## Sr2ZnBi2 [Ibam]
r2SCAN+rVV10 results
absorption of a small sphere in water (400 to 700 nm): 9.4 μm²/μm³
absorption of a small sphere in water (700 to 1350 nm): 1.3 μm²/μm³